DFT results

According to HSE06, Fe2TlRbBr8 in P-1 has a maximum absolute local magnetic moment on Fe (atomic-sphere integration) of 3.93 μB and a maximum absolute local magnetic moment on Br (atomic-sphere integration) of 0.14 μB.